Task: estimate the rev-vdW-DF2 result for the reaction Pt(CH3)2(CO)2* → Pt(CH3)2(CO)* + CO* on Si-terminated PtSi(011) (axes b < a < c) precovered with 15.8 Si per nm² (cell cross-section 1.58 nm^2) (remark: the surface itself rearranges; the search may have missed a lower arrangement of the layer).
Answer: d_TS(Pt-C), breaking bond 2.82 Å, transition-state imaginary-mode wavenumber with immobile slab atoms, sign dropped 33 1/cm, transition-state net Bader charge of the adsorbate -0.50 e and zero-point energy correction to the forward activation energy -0.07 eV